Computed values

scandium monoxide (ScO) (No. 166), (11-20) surface plane, 6.6 Å film | HISS (remark: doubtful: it includes the strain energy of another functional's geometry) | E_surf: 1.13 J/m2
ZrCd3 (Pm-3m), (111) surface, 7.5 Å film | PBEsol | E_surf: 1.29 J/m2
WMo9 (P4/mmm), (110) surface, 6.6 Å film | PET-OMat-S (machine-learned potential) | E_surf: 2.86 J/m2
Zr6Zn5In (Immm), (001) surface, 6.5 Å film | PBEsol | E_surf: 1.78 J/m2